Simulation summary

[transition-state theory on HSE06-D3(BJ)//r2SCAN+rVV10] amorphous SiO2 film surface with an areal OH density of 4.1/nm², tetrakis(dimethylamido)molybdenum adsorbed, 1.45 nm² cell, gas at 10 Pa (remark: not checked against measurements; one patch of a glass that a learned potential made; the slab has a lower form): log10 of the equilibrium fractional coverage by the intact molecule, ignoring reactions (250 °C) = -2.6